Computed values

At the PBEsol level, MgPb₂Ge₂S₅ in R3m, no. 160 shows a mass density of 5.788 g/cm3, an average nearest-neighbor distance ⟨dNN⟩ of 2.721 Å, an a-axis lattice constant of 3.905 Å, a c-axis lattice parameter of 48.50 Å and an average nearest-neighbor distance at the 6-coordinate Ge site of 2.698 Å.
At the r2SCAN level, WMo₅ in P3̄m1, no. 164 shows a mass density of 11.71 g/cm3, an average nearest-neighbor distance ⟨dNN⟩ of 2.729 Å, an a-axis lattice constant of 4.456 Å, a c-axis lattice parameter of 5.471 Å and an average nearest-neighbor distance at the 8-coordinate W site of 2.732 Å.
According to PBEsol, platinum monogermanide in P2₁3, no. 198 has a mass density of 13.84 g/cm3, an average nearest-neighbor distance ⟨dNN⟩ of 2.563 Å, an a-axis lattice constant of 5.046 Å and an average nearest-neighbor distance at the 13-coordinate Pt site of 2.943 Å.
At the HSE06 level, K2PdH2 in I4/mmm shows a mass density of 2.921 g/cm3, an average nearest-neighbor distance ⟨dNN⟩ of 2.140 Å, an a-axis lattice constant of 4.140 Å, a c-axis lattice parameter of 12.38 Å and an average nearest-neighbor distance at the 5-coordinate K site of 2.903 Å.
According to r2SCAN, Y4RuCo in I422 has a mass density of 5.965 g/cm3, an average nearest-neighbor distance ⟨dNN⟩ of 2.933 Å, an a-axis lattice constant of 6.782 Å, a c-axis lattice parameter of 6.242 Å and an average nearest-neighbor distance at the 4-coordinate Y site of 2.933 Å.
At the PBEsol level, AgAuHgSiSeTe₃ in P1, no. 1 shows a mass density of 7.202 g/cm3, an average nearest-neighbor distance ⟨dNN⟩ of 2.522 Å, an a-axis lattice constant of 6.205 Å, a length of lattice vector b of 6.215 Å, a c-axis lattice parameter of 7.357 Å and an average nearest-neighbor distance at the 4-coordinate Au site of 2.683 Å.
At the HSE06 level, RbK₂Bi in Fm3̄m, no. 225 shows a mass density of 3.727 g/cm3, an average nearest-neighbor distance ⟨dNN⟩ of 3.778 Å, an a-axis lattice constant of 8.725 Å and an average nearest-neighbor distance at the 8-coordinate K site of 3.778 Å.
According to r2SCAN, ScHf₄Cu in P4/mmm, no. 123 has a mass density of 10.81 g/cm3, an average nearest-neighbor distance ⟨dNN⟩ of 2.954 Å, an a-axis lattice constant of 3.124 Å, a c-axis lattice parameter of 12.95 Å and an average distance from the Hf site to its first coordination shell of 3.118 Å.
At the r2SCAN+rVV10 level, ordered ZnTe₀.₂₅S₀.₇₅ in Pm, no. 6 shows a mass density of 4.571 g/cm3, an average nearest-neighbor distance ⟨dNN⟩ of 2.358 Å, an a-axis lattice constant of 6.532 Å, a length of lattice vector b of 3.952 Å, a c-axis lattice parameter of 6.839 Å and a conventional unit-cell parameter β of 92.72 degrees.
According to r2SCAN, ordered CaS₀.₅Te₀.₅ in R3m, no. 160 has a mass density of 2.676 g/cm3, an average nearest-neighbor distance ⟨dNN⟩ of 2.814 Å, an a-axis lattice constant of 4.677 Å, a c-axis lattice parameter of 23.57 Å and an average nearest-neighbor distance at the 4-coordinate Ca site of 2.900 Å.
According to r2SCAN, ilmenite-type magnesium metagermanate has a mass density of 4.964 g/cm3, an average nearest-neighbor distance ⟨dNN⟩ of 1.894 Å, an a-axis lattice constant of 4.943 Å, a c-axis lattice parameter of 13.75 Å and an average nearest-neighbor distance at the 3-coordinate Mg site of 2.019 Å. Measurements on it find a density of 4.97 g/cm³ (ilmenite) and a = 4.94, c = 13.76 Å (hexagonal, single crystal).
According to r2SCAN, ordered SnSe₀.₂Te₀.₈ in R3̄m, no. 166 has a mass density of 6.290 g/cm3, an average nearest-neighbor distance ⟨dNN⟩ of 3.136 Å, an a-axis lattice constant of 4.457 Å, a c-axis lattice parameter of 54.46 Å and an average nearest-neighbor distance at the 6-coordinate Sn site of 3.150 Å.